Simulation summary

transition-state theory on HSE06-D3(BJ)//r2SCAN+rVV10 with a ωB97M-V cluster correction gives the reaction Si-H* + P(NMe2)3 → Si-P(NMe2)2* + HNMe2 (ligand exchange on a hydrogen-ended surface) on H/Si(100)-(2×1) with one H at each end of every dimer (slab area 1.18 nm² per cell) (remark: not checked against measurements) a log10 of the rate constant of crossing the barrier in s⁻¹ (from the adsorbed state, 100 °C) of -8.0, a log10 of the rate constant of crossing the barrier in s⁻¹ (from the adsorbed state, 200 °C) of -3.5, a log10 of the rate constant of crossing the barrier in s⁻¹ (from the adsorbed state, 300 °C) of -0.6 and a log10 of the rate constant of crossing the barrier in s⁻¹ (from the adsorbed state, 400 °C) of 1.4.
transition-state theory on r2SCAN+rVV10 gives the reaction O-H* + SiMe2Cl2 → O-SiMe2Cl* + HCl (first ligand exchange) on amorphous SiO2 with 4.1 OH per nm² (1.45 nm² cell) (remark: this method missed its lab check on barriers; one patch of a glass that a learned potential made) a log10 of the rate constant of crossing the barrier in s⁻¹ (from the adsorbed state, 300 °C) of 0.5 and a log10 of the rate constant of crossing the barrier in s⁻¹ (from the adsorbed state, 400 °C) of 2.1.
transition-state theory on HSE06-D3(BJ)//r2SCAN+rVV10 predicts that the etch step (*N)2(*NH)SiF + HF(g) + iPrOH(g) → (*N)2SiF2···*NH2 + CH3(CH(CH3)(OH))(g) (HF adding across the Si-N back bond (to *NH), with iPrOH as the proton's relay) on β-Si₃N₄(0001) passivated by 6.0 NH₂ and 6.0 NH per nm² (1.50 nm^2 surface supercell) (remark: r2SCAN+rVV10 missed its lab check on barriers; the products lie above the transition state) has a log10 of the rate constant of crossing the barrier in s⁻¹ (from the adsorbed state, 25 °C) of -8.9, a log10 of the rate constant of crossing the barrier in s⁻¹ (from the adsorbed state, 250 °C) of 0.3 and a log10 of the rate constant of crossing the barrier in s⁻¹ (from the adsorbed state, 600 °C) of 5.2.
transition-state theory on RPBE//r2SCAN+rVV10 predicts that the reaction CH(CH3)2* → H* + C3H6(g) (β-hydride elimination; the group's β H atom goes to a surface Ge atom that is two bonds from its site) at the two atoms of one dimer (Ge-CH(CH3)2 and Ge-H) on clean Ge(001)-(2×1) apart from the reaction site (periodic surface cell, 2.56 nm²) (remark: not checked against measurements) has a log10 of the rate constant of crossing the barrier in s⁻¹ (300 °C) of -0.9, a log10 of the rate constant of crossing the barrier in s⁻¹ (400 °C) of 1.3 and a log10 of the rate constant of crossing the barrier in s⁻¹ (500 °C) of 2.9.
transition-state theory on HSE06-D3(BJ)//r2SCAN+rVV10 gives the reaction SiH2(g) + NH2* → NH(SiH3)* (insertion in a surface bond) at a surface In atom on otherwise H-covered InN(0001) (H on three top atoms in four, a neighbouring In bears H, 1.30 nm² cell) (remark: not checked against measurements; a higher saddle may lie on the way; the surface rearranged as it relaxed) a log10 of the rate constant of crossing the barrier in s⁻¹ (from the adsorbed state, 400 °C) of -10.9, a log10 of the rate constant of crossing the barrier in s⁻¹ (from the adsorbed state, 550 °C) of -6.4 and a log10 of the rate constant of crossing the barrier in s⁻¹ (from the adsorbed state, 700 °C) of -3.2.
transition-state theory on r2SCAN+rVV10 predicts that the reaction N-H* + Zr(NMe2)4 → N-Zr(NMe2)3* + HNMe2 (first ligand exchange) on TiN(111) capped by a complete NH layer occupying the next N layer's sites (periodic surface cell, 0.93 nm²) (remark: this method missed its lab check on barriers; a higher saddle may lie on the way; crowded by its periodic images) has a log10 of the rate constant of crossing the barrier in s⁻¹ (from the adsorbed state, 100 °C) of 6.8, a log10 of the rate constant of crossing the barrier in s⁻¹ (from the adsorbed state, 200 °C) of 7.9, a log10 of the rate constant of crossing the barrier in s⁻¹ (from the adsorbed state, 300 °C) of 8.6 and a log10 of the rate constant of crossing the barrier in s⁻¹ (from the adsorbed state, 400 °C) of 9.1.
transition-state theory on r2SCAN+rVV10 gives the etch step *ZnF + HF(g) → *ZnF-F + H (on 1 O), where F is shared with Zn (HF splitting its H-F bond; once the site has reacted with 1 HF) on wurtzite-phase ZnO (10-10) surface without adsorbates (supercell cross-section 1.34 nm²) (remark: not checked against measurements; a barrierless path may exist; a higher saddle may lie on the way; a lower path may exist) a log10 of the rate constant of crossing the barrier in s⁻¹ (from the adsorbed state, 25 °C) of 2.2, a log10 of the rate constant of crossing the barrier in s⁻¹ (from the adsorbed state, 250 °C) of 6.8 and a log10 of the rate constant of crossing the barrier in s⁻¹ (from the adsorbed state, 600 °C) of 9.2.
transition-state theory on rev-vdW-DF2//r2SCAN+rVV10 gives the reaction O-H* + Si2Cl6 → O-Si(SiCl3)Cl2* + HCl (first ligand exchange; SiCl3 = trichlorosilyl) on AlN(10-10) with adsorbed OH (one per top Al) and H (one per top N) (periodic surface cell, 0.93 nm²) (remark: r2SCAN+rVV10 missed its lab check on barriers; a barrierless path may exist; a lower path may exist) a log10 of the rate constant of crossing the barrier in s⁻¹ (from the adsorbed state, 300 °C) of 8.5 and a log10 of the rate constant of crossing the barrier in s⁻¹ (from the adsorbed state, 400 °C) of 9.0.
transition-state theory on HSE06-D3(BJ)//r2SCAN+rVV10 gives the reaction PH* → P* + H* (decomposition of an adsorbed fragment; the group's H moves to a surface Si atom that is two bonds from its site) bridging the two atoms of one dimer (Si and Si) on otherwise clean Si0.5Ge0.5(001)-2×1, strained to the lattice of Si (−2.0%) (2.36 nm² cell) (remark: r2SCAN+rVV10 missed its lab check on barriers; one random arrangement of the alloy) a log10 of the rate constant of crossing the barrier in s⁻¹ (400 °C) of 5.6, a log10 of the rate constant of crossing the barrier in s⁻¹ (600 °C) of 7.2, a log10 of the rate constant of crossing the barrier in s⁻¹ (800 °C) of 8.3 and a log10 of the rate constant of crossing the barrier in s⁻¹ (1000 °C) of 9.0.
transition-state theory on r2SCAN+rVV10 gives the reaction Te (adatom) + As (top layer) → Te (top layer) + As (adatom) (an adatom's exchange into the top layer) on clean InAs (110) facet (periodic surface cell, 1.57 nm²) (remark: not checked against measurements) a log10 of the rate constant of crossing the barrier in s⁻¹ (400 °C) of 7.7, a log10 of the rate constant of crossing the barrier in s⁻¹ (550 °C) of 8.6 and a log10 of the rate constant of crossing the barrier in s⁻¹ (700 °C) of 9.2.
transition-state theory on ωB97M-V//r2SCAN+rVV10 predicts that the ligand transfer Cl* + Hacac → acac* + HCl, which hands acac to a top Ga atom (originally bonded to 3 N and 2 Cl) on 3/4-ML Cl-covered GaN(0001) (ML = one Cl per top Ga) (1.05 nm^2 surface supercell) (remark: r2SCAN+rVV10 missed its lab check on barriers; a higher saddle may lie on the way; other bonds change too; the polar slab has an unscreened field) has a log10 of the rate constant of crossing the barrier in s⁻¹ (from the adsorbed state, 150 °C) of 4.6, a log10 of the rate constant of crossing the barrier in s⁻¹ (from the adsorbed state, 250 °C) of 6.1 and a log10 of the rate constant of crossing the barrier in s⁻¹ (from the adsorbed state, 350 °C) of 7.0.
transition-state theory on r2SCAN+rVV10 predicts that the reaction Al(CH3)2* → AlCH3* + CH3* (decomposition of an adsorbed fragment; the group's CH3 moves to a surface Ga atom that is bonded to its site, and its Al atom bonds to a surface Ga atom that is bonded to its site) at two bonded surface atoms (Ga-CH3 and Sb-Al(CH3)2) on otherwise uncovered (110) surface of GaSb (periodic surface cell, 1.58 nm²) (remark: this method missed its lab check on barriers; the surface rearranged as it relaxed) has a log10 of the rate constant of crossing the barrier in s⁻¹ (from the start of the path, 400 °C) of 7.8, a log10 of the rate constant of crossing the barrier in s⁻¹ (from the start of the path, 550 °C) of 8.6 and a log10 of the rate constant of crossing the barrier in s⁻¹ (from the start of the path, 700 °C) of 9.2.
transition-state theory on rev-vdW-DF2//r2SCAN+rVV10 gives the etch step *PdCl + *Cl → PdCl2(g) (the Pd is an adatom, and takes Cl from the terrace) on Pd(111) with 3.8 Cl per nm² on its terrace (1.05 nm² cell) (remark: not checked against measurements; its electronic state is in doubt; the products lie above the transition state; the saddle may be that of another motion) a log10 of the rate constant of crossing the barrier in s⁻¹ (25 °C) of 11.6, a log10 of the rate constant of crossing the barrier in s⁻¹ (250 °C) of 11.9 and a log10 of the rate constant of crossing the barrier in s⁻¹ (600 °C) of 12.1.
transition-state theory on HSE06-D3(BJ)//r2SCAN+rVV10 gives the reaction Ga(CH3)2* → GaCH3* + CH3* (decomposition of an adsorbed fragment; the group's CH3 moves to a surface In atom that is bonded to its site, and its Ga atom bonds to a surface P atom that is two bonds from its site) at two bonded surface atoms (In-CH3 and P-Ga(CH3)2) on otherwise uncovered (110) surface of InP (periodic surface cell, 1.47 nm²) (remark: r2SCAN+rVV10 missed its lab check on barriers) a log10 of the rate constant of crossing the barrier in s⁻¹ (400 °C) of 6.5, a log10 of the rate constant of crossing the barrier in s⁻¹ (550 °C) of 7.6 and a log10 of the rate constant of crossing the barrier in s⁻¹ (700 °C) of 8.4.
transition-state theory on r2SCAN+rVV10 predicts that the reaction O-H* + FeCp2 → O-Fe(C5H5)* + CpH (first ligand exchange) on hydroxylated (0001) surface of α-Al₂O₃ with a bridging OH density of 15.3 nm⁻² (periodic surface cell, 1.37 nm²) (remark: this method missed its lab check on barriers; a spin crossing wasn't calculated; its electronic state is in doubt) has a log10 of the rate constant of crossing the barrier in s⁻¹ (from the adsorbed state, 100 °C) of -31.7, a log10 of the rate constant of crossing the barrier in s⁻¹ (from the adsorbed state, 200 °C) of -21.9, a log10 of the rate constant of crossing the barrier in s⁻¹ (from the adsorbed state, 300 °C) of -15.5 and a log10 of the rate constant of crossing the barrier in s⁻¹ (from the adsorbed state, 400 °C) of -11.1.
transition-state theory on r2SCAN+rVV10 predicts that the reaction OH* → O* + H* (ligand's decomposition on a metal; following H2O → OH* + H) on uncovered Co(0001) surface (periodic surface cell, 0.84 nm²) (remark: not checked against measurements) has a log10 of the rate constant of crossing the barrier in s⁻¹ (100 °C) of -0.5, a log10 of the rate constant of crossing the barrier in s⁻¹ (200 °C) of 2.3, a log10 of the rate constant of crossing the barrier in s⁻¹ (300 °C) of 4.2 and a log10 of the rate constant of crossing the barrier in s⁻¹ (400 °C) of 5.5.
transition-state theory on RPBE//r2SCAN+rVV10 predicts that the etch step *OH + *OH → *O + H2O(g) (H2O forming from OH and a neighbouring OH; once the site has reacted with 2 HCl) on bare bixbyite In2O3(111) (1.78 nm² cell) (remark: not checked against measurements; the initial surface may have a lower form; the products lie above the transition state) has a log10 of the rate constant of crossing the barrier in s⁻¹ (25 °C) of -8.8, a log10 of the rate constant of crossing the barrier in s⁻¹ (250 °C) of 0.6 and a log10 of the rate constant of crossing the barrier in s⁻¹ (600 °C) of 5.5.
transition-state theory on r2SCAN+rVV10 gives the ligand transfer Cl* + Al(CH3)3 → CH3* + AlCl(CH3)2, which hands CH3 to a top Co atom (originally bonded to 5 Cl) on CoCl₂ surface with (10-14) orientation (1.49 nm^2 surface supercell) (remark: this method missed its lab check on barriers; a higher saddle may lie on the way; a lower path may exist; the products lie above the transition state) a log10 of the rate constant of crossing the barrier in s⁻¹ (from the adsorbed state, 150 °C) of 2.9, a log10 of the rate constant of crossing the barrier in s⁻¹ (from the adsorbed state, 250 °C) of 4.9 and a log10 of the rate constant of crossing the barrier in s⁻¹ (from the adsorbed state, 350 °C) of 6.3.
transition-state theory on HSE06-D3(BJ)//r2SCAN+rVV10 gives the reaction O-Zr(C5H5)(NMe2)2* + O3 → O-Zr(C5H5)(NMe2)(NMeCH2-OOOH)* (oxidant's insertion; following O-H* + ZrCp(NMe2)3 → O-Zr(C5H5)(NMe2)2* + HNMe2; the grafted Zr is bonded to two O of the surface) on hydroxylated m-ZrO₂(-111) with 4.5 bridging OH groups per nm² (periodic surface cell, 1.33 nm²) (remark: not checked against measurements; a barrierless path may exist; a lower path may exist; a spin crossing wasn't calculated; an electron probably moves on adsorption; one determinant describes ozone poorly; other bonds change too; the surface has already gained unpaired spins) a log10 of the rate constant of crossing the barrier in s⁻¹ (from the adsorbed state, 100 °C) of -0.5, a log10 of the rate constant of crossing the barrier in s⁻¹ (from the adsorbed state, 200 °C) of 2.3, a log10 of the rate constant of crossing the barrier in s⁻¹ (from the adsorbed state, 300 °C) of 4.1 and a log10 of the rate constant of crossing the barrier in s⁻¹ (from the adsorbed state, 400 °C) of 5.4.
transition-state theory on rev-vdW-DF2//r2SCAN+rVV10 predicts that the reaction Br* + H* → HBr(g) (recombinative desorption) at an adatom and the nearest rest atom (Ge-Br and Sn-H) on otherwise clean adatom-terminated Ge(111)(2×2) (periodic surface cell, 1.66 nm²) (remark: r2SCAN+rVV10 missed its lab check on barriers; the products lie above the transition state) has a log10 of the rate constant of crossing the barrier in s⁻¹ (300 °C) of 6.8, a log10 of the rate constant of crossing the barrier in s⁻¹ (400 °C) of 7.8 and a log10 of the rate constant of crossing the barrier in s⁻¹ (500 °C) of 8.5.
transition-state theory on rev-vdW-DF2//r2SCAN+rVV10 predicts that the ligand transfer F* + SiCl(CH3)3 → Cl* + SiF(CH3)3, which hands Cl to a top Hf atom (originally bonded to 5 F and 1 O) on amorphous HfO₂ film surface carrying 6.7 fluorine atoms per nm² (1.19 nm^2 surface supercell) (remark: r2SCAN+rVV10 missed its lab check on barriers; one patch of a glass that a learned potential made; the barrier may be largely the molecule's release from another site; the surface is metastable, as it has a lower form) has a log10 of the rate constant of crossing the barrier in s⁻¹ (from the adsorbed state, 150 °C) of 0.7, a log10 of the rate constant of crossing the barrier in s⁻¹ (from the adsorbed state, 250 °C) of 2.9 and a log10 of the rate constant of crossing the barrier in s⁻¹ (from the adsorbed state, 350 °C) of 4.4.
transition-state theory on rev-vdW-DF2//r2SCAN+rVV10 gives the reaction H* + H* → H2(g) (recombinative desorption) at two bonded surface atoms (C-H and C-H) on diamond(110):H (periodic surface cell, 1.07 nm²) (remark: r2SCAN+rVV10 missed its lab check on barriers; a spin crossing wasn't calculated; its electronic state is in doubt; the saddle may be that of another motion) a log10 of the rate constant of crossing the barrier in s⁻¹ (700 °C) of -5.0, a log10 of the rate constant of crossing the barrier in s⁻¹ (900 °C) of -1.5 and a log10 of the rate constant of crossing the barrier in s⁻¹ (1100 °C) of 1.1.
transition-state theory on r2SCAN+rVV10 predicts that the etch step *TaF3 + *F → TaF4(g) (the Ta is an adatom, and takes F from the terrace) on F-covered Ta(110) (7.3 F atoms per nm² on the terrace) (1.23 nm^2 surface supercell) (remark: not checked against measurements; the products lie above the transition state) has a log10 of the rate constant of crossing the barrier in s⁻¹ (from the start of the path, 25 °C) of 5.6, a log10 of the rate constant of crossing the barrier in s⁻¹ (from the start of the path, 250 °C) of 8.5 and a log10 of the rate constant of crossing the barrier in s⁻¹ (from the start of the path, 600 °C) of 10.0.
transition-state theory on rev-vdW-DF2//r2SCAN+rVV10 predicts that the reaction Ga(CH3)3(g) → Ga(CH3)2* + CH3* (dissociative adsorption; Ga(CH3)2 goes to the N atom and CH3 to the Ga atom) at two bonded surface atoms (bare Ga and bare N) on clean GaN(10-10), with one Sc atom in the nearest like top site that isn't bonded to the site (1.32 nm² cell) (remark: r2SCAN+rVV10 missed its lab check on barriers) has a log10 of the rate constant of crossing the barrier in s⁻¹ (from the adsorbed state, 700 °C) of 12.0, a log10 of the rate constant of crossing the barrier in s⁻¹ (from the adsorbed state, 900 °C) of 12.1 and a log10 of the rate constant of crossing the barrier in s⁻¹ (from the adsorbed state, 1100 °C) of 12.2.
transition-state theory on rev-vdW-DF2//r2SCAN+rVV10 gives the reaction O-H* + SiHCl3 → O-SiHCl2* + HCl (first ligand exchange) on a-InGaZnO₄ surface with an areal OH density of 6.9 × 10¹⁴ cm⁻² (slab area 1.16 nm² per cell) (remark: r2SCAN+rVV10 missed its lab check on barriers; a higher saddle may lie on the way; one patch of a glass that a learned potential made; other bonds change too) a log10 of the rate constant of crossing the barrier in s⁻¹ (from the adsorbed state, 100 °C) of 3.2, a log10 of the rate constant of crossing the barrier in s⁻¹ (from the adsorbed state, 200 °C) of 5.4, a log10 of the rate constant of crossing the barrier in s⁻¹ (from the adsorbed state, 300 °C) of 6.9 and a log10 of the rate constant of crossing the barrier in s⁻¹ (from the adsorbed state, 400 °C) of 7.9.